DFT-HSE06 run on w-aluminum nitride, S_N–Ga_Al, charge 0, spin 1/2, about Cs symmetry finished: net spin on all the Al atoms = 0.28 electrons, net spin on all the Ga atoms = 0.30 electrons, net spin on all the N atoms = 0.43 electrons, net spin on all the S atoms = 0.00 electrons
DFT-HSE06 run on corundum (alumina), Zn_Al–Ge_Al, charge -1, spin 1/2, about C3 symmetry (remark: this charge is never the stable one) finished: net spin on all the Al atoms = 0.02 electrons, net spin on all the Ge atoms = 0.41 electrons, net spin on all the O atoms = 0.57 electrons, net spin on all the Zn atoms = 0.00 electrons